DFT results

the Hf6N5(131) surface (space group C2/m, #12) was studied in DFT-r2SCAN, where its surface energy γ equals 1.6 J m⁻².
Within r2SCAN+rVV10, a (001)-oriented surface of beryllium fluoride (BeF2) (space group Cm, #8) (remark: may be polar) is found to have a surface energy γ of 1.2 J m⁻².
Within DFT-PBEsol, the (100) surface of TaNbB2 (space group Amm2) is found to have a surface energy γ of 3.7 J m⁻².
The (105) surface of La2O2Te (space group I4/mmm) was studied in r2SCAN+rVV10, where its surface energy γ equals 0.9 J m⁻².
Within DFT-r2SCAN, the (110) surface of Ba2In2O5 (space group Pbam) is found to have a surface energy γ of 0.8 J m⁻².
Within r2SCAN+rVV10, the (110) surface of B5As3S3 (space group Pna21) (remark: may be polar) is found to have a surface energy γ of 1.1 J m⁻².
the Sr2BeSb2(100) surface (space group I-42d, #122) was studied in r2SCAN+rVV10, where its surface energy γ equals 0.6 J m⁻².
Within DFT-r2SCAN, the Na2BeSiSe4(011) surface (space group Pc, #7) is found to have a surface energy γ of 0.3 J m⁻².
Within DFT-r2SCAN, the TlAgMgCdSe4(110) surface (space group I-4, #82) (remark: may be polar) is found to have a surface energy γ of 0.4 J m⁻².
the Cu2Be3O5(101) surface (space group I-4m2, #119) was studied in r2SCAN+U (remark: may be polar), where its surface energy γ equals 1.4 J m⁻².
Within DFT-r2SCAN, the CaHf2ZrN4(0001) surface (space group P63/mmc, #194) is found to have a surface energy γ of 1.9 J m⁻².
the LuHf2ZrN5(132) surface (space group Cmc21, #36) was studied in DFT-r2SCAN, where its surface energy γ equals 1.9 J m⁻².
Within DFT (LDA), the Ni5AlP(101) surface (space group P4/mmm, #123) (non-spin-polarized) is found to have a surface energy γ of 2.5 J m⁻².
Within DFT-r2SCAN, the Li12O4ICl3(110) surface (space group Im-3m, #229) is found to have a surface energy γ of 0.7 J m⁻².
Within DFT-r2SCAN, the MoAlSi(110) surface (space group C2, #5) is found to have a surface energy γ of 2.1 J m⁻².
The (100) surface of (NH4)3Zn5In2F15 (space group C2) was studied in DFT-r2SCAN, where its surface energy γ equals 0.4 J m⁻².
Within r2SCAN+rVV10, the Cd13TeS12(10-11) surface (space group R-3, #148) is found to have a surface energy γ of 0.6 J m⁻².
A (111)-oriented surface of (SF6)(F2) (space group C2/m, #12) was studied in r2SCAN+rVV10, where its surface energy γ equals 0.1 J m⁻².
Within DFT-r2SCAN, the LiAlGeO4(001) surface (space group P4122, #91) is found to have a surface energy γ of 1.3 J m⁻².
The (010) surface of Tb5Ag2Sb (space group Pna21) was studied in r2SCAN+rVV10, where its surface energy γ equals 1.2 J m⁻².
the Sc2TiCO2(10-11) surface (space group P63/mmc, #194) was studied in DFT-r2SCAN, where its surface energy γ equals 1.7 J m⁻².
The (001) surface of ScZr2V3N3 (space group P4/mmm) was studied in DFT-r2SCAN, where its surface energy γ equals 1.5 J m⁻².
The (010) surface of α-PbO2-type SnO2 (space group Pbcn) was studied in r2SCAN+rVV10, where its surface energy γ equals 1.9 J m⁻².
The (101) surface of SrCrO3 (space group P4/mmm) was studied in DFT-r2SCAN, where its surface energy γ equals 0.9 J m⁻².
Within r2SCAN+rVV10, the HgBeTe2(110) surface (space group P-4m2, #115) is found to have a surface energy γ of 0.4 J m⁻².
Within DFT-r2SCAN, the α-gadolinium pyrosilicate(010) surface is found to have a surface energy γ of 0.9 J m⁻².
Within DFT-r2SCAN, the NiPdSi2(011) surface (space group P21/m, #11) (non-spin-polarized) is found to have a surface energy γ of 1.4 J m⁻².
the HfZnP2(01-11) surface (space group P3m1, #156) was studied in DFT-r2SCAN, where its surface energy γ equals 0.7 J m⁻².
Within DFT-r2SCAN, the (11-26) surface of MgSnO3 (space group R3c) (remark: may be polar) is found to have a surface energy γ of 1.9 J m⁻².
Within DFT-r2SCAN, the Er3As5O12(10-2) surface (space group P1, #1) is found to have a surface energy γ of 0.8 J m⁻².
Within DFT-r2SCAN, the (100) surface of K2Nb5O9 (space group P4/mmm) is found to have a surface energy γ of 1.1 J m⁻².
Within r2SCAN+U, the Co2(SeO3)F2(021) surface (space group Pnma, #62) is found to have a surface energy γ of 0.7 J m⁻².